Computed values

DFT-HSE06 run on Ca2TiSnPN3 [Pm], +1.2% biaxial strain in the (001) plane finished: lattice constant a = 6.229 Å, lattice constant b = 3.328 Å, lattice constant c = 6.215 Å, density = 4.417 g/cm³, mean distance to the nearest neighbour = 2.188 Å, shortest distance from Ca to its first shell of neighbours = 2.404 Å
DFT-r2SCAN run on Ta2Ni3 [P4/nmm], -0.5% biaxial strain in the (001) plane finished: lattice constant a = 3.130 Å, lattice constant c = 13.68 Å, density = 13.33 g/cm³, mean distance to the nearest neighbour = 2.571 Å, shortest distance from Ni to its first shell of neighbours = 2.569 Å, longest distance from Ni to its first shell of neighbours = 2.638 Å
r2SCAN+D3(BJ) run on titanium diselenide (TiSe2) [R-3m], at 8 GPa finished: lattice constant a = 3.418 Å, lattice constant c = 18.16 Å, density = 5.580 g/cm³, mean distance to the nearest neighbour = 2.494 Å, shortest distance from Se to its first shell of neighbours = 2.494 Å, longest distance from Se to its first shell of neighbours = 2.494 Å [expt.: TiSe2 (hexagonal, P-3m1) at ambient pressure: density = 5.26 g/cm³]
r2SCAN+rVV10 run on WMoSe4 [Cmm2] finished: lattice constant a = 3.316 Å, lattice constant b = 13.35 Å, lattice constant c = 5.721 Å, density = 7.811 g/cm³, mean distance to the nearest neighbour = 2.530 Å